When a surface O atom (bonded to Al, and to B of the adsorbate; level with the adsorbate-free surface's top heavy atom) beside intact adsorbed BCl3 on OH/H₂O-terminated AlN(0001) (3:1, one adsorbate on each top Al atom) (1.00 nm⁻² coverage) is calculated with r2SCAN ΔSCF on r2SCAN+rVV10 geometries (remark: its lab check passed, but had no case like this; the slab has an unscreened polarization field; the surface is metastable, as it has a lower form; the slab's own field lowers the top's lines by roughly 0.55 eV against the substrate's; a bond of the surface opens), the O 1s binding energy (referenced to the vacuum level of the adsorbate-free surface, calibrated to one measured line) is 535.76 eV.
When interstitial Sb in amorphous Ru₄₆W₂₈N₂₆ (largest interstitial voids as initial sites, relaxed, arithmetic mean over sites) is calculated with RPBE on r2SCAN geometries (remark: not checked against measurements; a learned potential made the glass; an estimate, as the glass settled further at some sites), the solution energy referenced to bulk Sb is 1.00 eV.
When a freestanding 1.3 nm (0001) film of TaN (space group P-6m2, #187) (9 atomic layers thick, Ta-terminated top and bottom, top side covered with 6.7 ordered N adatoms per nm², current in the [1-100] direction at 300 K) is calculated with r2SCAN (remark: not checked against measurements; a slightly lower magnetic state may exist), the ballistic conductance per width G/W at -0.2 eV relative to the Fermi level is 8.08 G₀/nm, the ballistic conductance per width G/W at -0.1 eV relative to the Fermi level is 7.69 G₀/nm, the ballistic conductance per width G/W at +0.1 eV relative to the Fermi level is 6.31 G₀/nm and the ballistic conductance per width G/W at +0.2 eV relative to the Fermi level is 5.76 G₀/nm.
We ran r2SCAN molecular dynamics on one impact of a neutral 50 eV Ar atom on (0001) surface of α-quartz SiO₂ with 9.7 geminal silanols per nm², after 6.3 OH/nm² have been substituted by Cl (incident along the normal, aimed at a point 0.1 Å from the highest Si atom, on a line that passes 1.97 Å from Cl 2.7 Å above the top and 1.32 Å from H 1.7 Å above the top, slab at 0 K, at the moment of the greatest force on the projectile) (remark: one trajectory, not a mean) and found that its F_projectile is 42.5 eV/Å, its d(projectile–nearest Si) is 1.62 Å and its depth z of the projectile (z = 0 at the topmost host atom, z > 0 below) is -0.35 Å.